Calculated properties

Crystal	Space group	Case	Method	Remark	Result
WSi2	I4/mmm	randomly placed B atoms on Si sites, 3.2 per 100 lattice sites, or 5% of the Si sites	r2SCAN on PBEsol geometries	-	N(E$_F$) 0.16 states/(eV atom)
D022 Al3Nb(112) / 7.3 F atoms per nm² / D022 Al3Nb(112) junction	-	listed from the bottom up, close-packed rows parallel, the two leads aligned	RPBE	the same calculation in r2SCAN missed its lab check; an idealized interface; the parted faces rebuild; a lower structure may exist	interface-stack work of separation, weakest plane 0.95 J m-2
fragmentation of adsorbed CHCHCHCC into CHCHCH and C2 adspecies on Al-terminated RuAl(100)	-	-	optB88-vdW//rev-vdW-DF2	the same calculation in rev-vdW-DF2 missed its lab check; the barrier may be too low, as DFT didn't follow the whole path	forward activation barrier from the adsorbed reactant 1.08 eV
the reaction Al(CH3)2F* → Al(CH3)2* + F* on Al/Ni-terminated NiAl(110)	-	-	optB88-vdW//rev-vdW-DF2	the same calculation in rev-vdW-DF2 missed its lab check; the top lies below the separated reactants or products	forward activation barrier from the adsorbed reactant 0.56 eV; apparent activation barrier, referenced to the gas-phase reactant -0.79 eV
adsorbate-free Mo(110)	-	C atom (bonded to 3 C and Ru; C-C 1.41 to 1.50 Å, C-Ru 2.20 Å; one of 2 alike) of intact adsorbed (2,4-dimethylpentadienyl)(ethylcyclopentadienyl)ruthenium, coverage 0.89 per nm²	RPBE ΔSCF on r2SCAN+rVV10 geometries	not checked against measurements; partly dissociated, with a bond stretched by over 18%	core-level C 1s binding-energy shift (relative to C bonded to 3 C and Ru in gaseous Ru(EtCp)(dmpd), 1.43, 1.43, 1.51 and 2.15 Å from its heavy neighbours, after adding the adsorbate-free surface's work function) -0.84 eV
β-Si3N4	P63/m	Ge on Si's site, charge -2, Ge relaxed off the site, like an interstitial beside a vacancy, no free-carrier scattering, 1e20 defects/cm³, averaged over directions	HSE06 (partly with r2SCAN force constants) + T-matrix and Boltzmann transport	the same calculation in r2SCAN missed its lab check on dopants that give free carriers; may not be converged in the phonon mesh; this method makes the pure crystal's conductivity far too high	lattice thermal conductivity κ$_L$ at 300 K in the mass-only approximation for defect scattering 123 W/mK
fluorinated monoclinic ZrO2(-111), with 18.0 F per nm²	-	etch step *ZrF4 + HF(g) → *ZrF4-F + H (on 1 O) (HF splitting its H-F bond), at a site with one Zr that starts bonded to O at 1.97, O at 1.99, O at 2.24, F at 2.02, F at 2.07, F at 2.16 and F at 2.36 Å, 1.33 nm² cell	rev-vdW-DF2//r2SCAN+rVV10	not checked against measurements; the surface is metastable, as it has a lower form	activation energy from the adsorbed state 1.17 eV; transition-state energy relative to the separated reactants 0.55 eV
stepped Si(001)-(2×1) with rebonded SB steps, H-terminated except at the reaction site	-	reaction GeCl2(g) → GeCl2* (addition to dangling bonds; the Ge atom bridges the two sites) at two neighbouring rebonded atoms at a step's foot (bare Si and bare Si), 4.73 nm² cell	HSE06-D3(BJ)//r2SCAN+rVV10	r2SCAN+rVV10 missed its lab check on barriers; no saddle was found; other bonds change too	activation energy from the adsorbed state 0.48 eV
purple gold	No. 225	(100) cleavage, fluorite-type structure, cut between atomic planes 1.50 Å apart, with Al outermost on one side and Au on the other	PBEsol on rescaled r2SCAN geometries	not checked against measurements	Griffith work of fracture after relaxation in a 1×1 in-plane cell (both fracture surfaces together) 3.36 J m-2; unrelaxed work of separation (both surfaces combined) 3.45 J m-2; maximum traction under rigid separation (estimated at the r2SCAN peak-traction opening) 20.2 GPa
IGZO	No. 10	Vac$_{\mathrm{O}}$–Vac$_{\mathrm{O}}$ complex, with its cations ordered, on the O site with 1 Ga + 3 In neighbours at a mean 2.15 Å and the O site with 1 Ga + 3 In neighbours at a mean 2.15 Å, net spin 1 μB at charge +3 and 0 μB at charge +2	HISS	one charge is never the lowest (negative U); an unsure charge correction; such barriers missed their lab check, and real ones can be far lower	electron capture barrier from Marcus theory (initial charge state +3) 0.16 eV; classical h⁺ capture barrier (CCD curve crossing, q$_{initial}$ = +2) 0.18 eV; nonradiative hole capture barrier in the Marcus approximation, charge state +2 before capture 0.19 eV
the gas-phase dissociative electron attachment e⁻ + SiMe2(NHMe) → SiMe2 + NHMe⁻	-	-	PBE0-D3(BJ)//ωB97X-D3(BJ)	not checked against measurements	0 K thermochemical threshold energy 2.96 eV
Si$_{42}$C$_{10}$O$_{64}$ model of amorphous silicon oxycarbide containing 9 at.% carbon and no hydrogen	-	reaction Si-O + HF → Si-F + H-O of one molecule with one Si-O bond, at one 1.63 Å bond picked as typical, with the attacked Si bonded to 4 O, and the leaving O to 2 Si at an angle of 134° to the bond	PBE0-D3(BJ) on r2SCAN+rVV10 geometries	not checked against measurements; the glass is a bond-switching model	relative energy ΔE of the reactant complex (free gas + empty glass = 0) -0.25 eV
tetragonal SrTiO3	I4/mcm	Hf on Ti's site, charge 0, atom: O with 1 Ti at 1.93 Å, 1 Hf at 2.03 Å and 4 Sr at 2.65 to 2.95 Å, 2.0 Å from the defect	r2SCAN ΔSCF	such values missed their lab check	O 1s core-level shift relative to the same site in the perfect crystal 0.15 eV; O 1s XPS chemical shift vs. the mean of all oxygen sites in the defect-free crystal 0.16 eV; initial-state component of the oxygen 1s XPS chemical shift, referenced to the same crystallographic site in the defect-free host -0.06 eV; screening contribution to the O 1s binding-energy shift with respect to the corresponding site in the pristine crystal 0.21 eV
gas-phase reaction of RhCl(PF3)2 with SiH2Cl2 giving the oxidative-addition product Rh(SiH2Cl)Cl2(PF3)2	-	-	transition-state theory with Eckart tunneling on ωB97M-V//ωB97X-D3(BJ)	this method missed its lab check on rates; overstated, as the saddle lies below the reactants; may be far slower at low pressure	log10 of the fraction of collisions leading to reaction at 100 °C (high-pressure limit) -1.6; log10 of the fraction of collisions leading to reaction at 200 °C (high-pressure limit) -2.6; log10 of the fraction of collisions leading to reaction at 300 °C (high-pressure limit) -3.3; log10 of the fraction of collisions leading to reaction at 400 °C (high-pressure limit) -3.7
rearrangement of Ti(NH)Br$_3$* into Ti(HBr)NBr$_2$* on the N/Ti termination of TiN(100)	-	-	harmonic transition-state theory on rev-vdW-DF2	this method missed its lab check on barriers	log10(k$_f$/s⁻¹) at 200 °C -12.4; log10(k$_f$/s⁻¹) at 300 °C -7.7; log10(k$_f$/s⁻¹) at 400 °C -4.5
MgO	Fm-3m	B on Mg's site next to a vacancy of Mg, in its lowest form at each charge	HSEsol	not checked against measurements	lowest principal value of the defect elastic dipole, q = -1, Fermi energy at the valence-band maximum (expansion positive) -3.2 eV; median eigenvalue of P$_{ij}$ for q = -1 and E$_F$ = E$_v$ (positive = lattice expansion) 0.3 eV; largest eigenvalue of the defect force-dipole tensor at charge -1, with the Fermi level at the valence band edge (positive when the defect expands the lattice) 7.4 eV
unmodified HfO$_2$(-111) in the monoclinic phase	-	ordered monolayer of the carboxylic acid C9H18O2 (R-COOH → RCOO* + H*, R = octyl, H* on a surface anion), 4.58 molecules per nm², 2 per cell	optB88-vdW on rev-vdW-DF2 geometries	not checked against measurements	grafting energy per molecule from the vapour onto the ungrafted surface (favourable when negative) -3.01 eV
SiBrCl$_2$ adsorbed on the Si-terminated Mo$_5$Si$_3$(110) surface	-	-	RPBE//rev-vdW-DF2	the same calculation in rev-vdW-DF2 missed its lab check	formation energy w.r.t. HCl(g) + SiH$_4$(g) + HBr(g) + H$_2$(g) -2.24 eV
a bilayer of α-In2Se3-type In2S3 (fourfold side down) sliding from AbBcA BcCaB to AbBcA CaAbC stacking	-	sites lettered from the bottom, anions in capitals	r2SCAN+rVV10	not checked against measurements	magnitude of the electrostatic potential step across a lone α-In2Se3-type In2S3 layer on this lattice 1.64 V
S/Ni(100) with 1.0 S atoms nm⁻² adsorbed on the originally clean surface	-	0.96 nm² cell	r2SCAN+rVV10	from a provisional projection	mean S-Ni ICOHP for added S bonded to 4 Ni -2.40 eV; mean S-Ni bond order (ICOBI) for added S bonded to 4 Ni 0.37
Pt(CH3)Cp adsorbed on Si-terminated PtSi(011) (axes b < a < c)	-	-	rev-vdW-DF2	the surface itself rearranges	d$_{min}$(Pt–Si), adsorbate Pt to surface Si 2.35 Å; shortest bond from adsorbate Pt to surface Pt 2.75 Å; d$_{min}$(C–Si), adsorbate C to surface Si 1.94 Å; longest intra-adsorbate Pt-C bond length 2.16 Å; largest C-C bond length inside the adsorbate 1.56 Å
BuSH adsorbed on bare W(110)	-	coverage 0.88 per nm², reacted: split into C4H9S (on W) and H (on W), 1 S-H bond opened	r2SCAN+rVV10	this method missed its lab check; other products may be lower	reactive adsorption energy from the gas (negative if exothermic) -3.87 eV
adsorbate-free Cu(111)	-	surface Cu atom (bonded to 9 Cu, and to As of the adsorbate; level with the adsorbate-free surface's top heavy atom) beside intact adsorbed AsCl3, coverage 1.14 per nm²	r2SCAN ΔSCF on r2SCAN+rVV10 geometries	its lab check passed, but had no case like this; at best metastable, as a reacted form is lower	binding energy of the Cu 2p3/2 photoemission line (zero at the Fermi level, calibrated using one measured line) 933.19 eV; XPS chemical shift of Cu 2p3/2 from the substrate component 0.39 eV; initial-state Cu 2p3/2 chemical shift referenced to the substrate signal 0.49 eV; final-state relaxation term in BE(Cu 2p3/2) − BE(substrate Cu 2p3/2) -0.10 eV
interstitial O at the coincidence interface of NiAl(110) with O-terminated α-quartz SiO2(0001)	-	most stable interstitial site, one solute atom per 1.74 nm², matched at 15:8 surface cells, rotated by 30°, SiO2 strained by 2.9% and 0.8%	r2SCAN	not checked against measurements; an idealized interface, with no sites tried inside the SiO2; the partner has distorted	E$_{seg}$ relative to a bulk NiAl interstitial site (negative = bound) -3.33 eV
reaction Ru(Me-amd)* → Ru(CH3NC(CH3)NCH2)* + H* on Ru(10-11)	-	Me-amd: N,N'-dimethylacetamidinate	optB88-vdW//rev-vdW-DF2	this method puts whole depositions too far uphill	energy change of the surface reaction, each species adsorbed on its own -0.31 eV
H-passivated GaN(0001), except at the reaction site	-	reaction C2H5* → C2H5(g) (desorption of a radical) at a surface Ga atom, H on three top atoms in four, a neighbouring Ga bears H, 1.05 nm² cell	ωB97M-V//r2SCAN+rVV10	not checked against measurements	E$_{desorption}$ 3.56 eV
amorphous In-Ga-Zn oxide (In:Ga:Zn = 1:3:2)	-	O atom (bonded to 1 In, 2 Ga and 1 Zn; to 1 In and 2 Ga without the defect; 2.27 Å from the defect) at an O vacancy (charge +2; the missing O was bonded to 1 In, 1 Ga and 1 Zn; nearest metals Zn at 2.4 Å, In at 2.5 Å, Ga at 2.8 Å, Zn at 3.1 Å and Zn at 3.3 Å)	LAK on r2SCAN geometries	such values missed their lab check; a learned potential made the glass	¹⁷O C_Q -2.44 MHz
HfBeSi	No. 194	r2SCAN structure	r2SCAN + SOC	-	(ρ₀λ)_a, constant mean free path 67.2 ×10⁻¹⁶ Ω m²; (ρ₀λ)_c, constant mean free path 53.7 ×10⁻¹⁶ Ω m²; resistivity-mean free path product ρλ in the constant-λ approximation (from the orientationally averaged conductivity) 62.0 ×10⁻¹⁶ Ω m²
gaseous InCl(PH3)	-	name: chloro(phosphine)indium	ωB97M-V without VV10//ωB97X-D3(BJ)	not checked against measurements	static electronic polarizability (α$_{xx}$ + α$_{yy}$ + α$_{zz}$)/3 13.6 Å³
gas-phase dipolar dissociation e⁻ + CF$_3$COOH → CF$_3$⁻ + HOCO⁺ + e⁻	-	parent molecule: trifluoroacetic acid	r2SCAN-D4//ωB97X-D3(BJ)	not checked against measurements	0 K thermochemical threshold energy 10.20 eV
alpha-Al2O3	R-3c	vacancy of Al, charge -1, spin 1, about C1 symmetry, nucleus: O with 3 Al at 1.76 to 1.86 Å, 2.82 Å from the atom with the most spin	HSE06	-	p-orbital spin population in the atom's PAW sphere 0.019 electrons
amorphous SiO2 with 4.1 OH per nm²	-	reaction O-H* + Mo(cht)(CO)3 → O-Mo(CO)3(cht·H)* (Mo(cht)(CO)3 = tricarbonyl(cycloheptatriene)molybdenum), 1.45 nm² cell	HSE06-D3(BJ)//r2SCAN+rVV10	r2SCAN+rVV10 missed its lab check on barriers; a lower path may exist; one patch of a glass that a learned potential made; the slab has a lower form	activation barrier from the adsorbed state 1.25 eV; transition-state energy relative to the separated reactants -0.03 eV